DFT results

CuCrZrS4 (space group Imma), (011)-oriented surface, outermost layer half a layer of Cr, subsurface Cu, from the bulk band edges by HSE06 -> E_vac − E_CBM 4.35 eV
Mn2Fe(CN)6 (space group P-31m), (10-11)-oriented surface, outermost layer half a layer of N, subsurface C, half a layer of N and MnC, from the bulk band edges by r²SCAN -> E_vac − E_CBM 5.22 eV